First-principles data

Formula	System	Method	Remark	log10 of the equilibrium fractional coverage by the intact molecule at 250 °C, ignoring reactions
product surface of O-H* + WF6 → O-WF5* + HF on methylated amorphous SiO2 (a model for SiOCH with 2.8 Si-CH3 and 1.4 OH per square nanometer)	H2 adsorbed, 1.45 nm² cell, gas at 10 Pa	transition-state theory on rev-vdW-DF2//r²SCAN+rVV10	not checked against measurements; one patch of a glass that a learned potential made; the slab may have a lower form	-7.1